[r²SCAN fit to orders] Na2RuTaO6 (sodium ruthenium tantalum oxide) in P2_1/c, transition: Néel: mean-field T_N from exchange constants fitted to magnetic orderings = 634 K, Weiss constant from a fit to ordered spin states = -841 K, magnon bandwidth W from a fit to the energies of magnetic configurations = 122 meV, magnon velocity vm by energy-mapping analysis = 42.3 km/s
[DFT-HSE06] BiB2O3F3 in P1: E_f = -2.42 eV per atom
[DFT-PBE] Cs3AcCl6 (cesium actinium chloride) in R-3c: volume per atom = 45.3 Å³/atom
[DFT-r2SCAN] GeSb2Ti5 in I4/mcm: E_f = -0.66 eV per atom
[DFT-r2SCAN] Ta4WGeC4 in P-6m2: E_f = -0.44 eV per atom
[DFT-PBE] Sm2Pt2In in P4/mbm: volume per atom = 23.4 Å³/atom
[DFT-r2SCAN] FKNb4O5 in P4/mmm: B0 = 161 GPa
[DFT (LDA)] Tb3ScS6 in R3, compare: structure (remark: 4f levels left out): LDA equilibrium volume = 23.13 Å³/atom, LDA formation energy = -2.068 eV per atom
[DFT-r2SCAN] β-Li3N in P63/mmc: calculated band-gap energy = 1.80 eV; vs observed: Li3N (P6/mmm): band gap = 2.2 eV (300 K)
[r²SCAN+rVV10] IK2LaO6 in Fm-3m: D_calc = 4.81 g/cm^3, E_coh per atom = 4.38 eV per atom
[DFT-PBEsol] BaLaNiO6Ru in R3: volume per atom = 12.1 Å³/atom
[r²SCAN+rVV10] HgSbTe3Tl in Cmc2_1: E_f = -0.20 eV per atom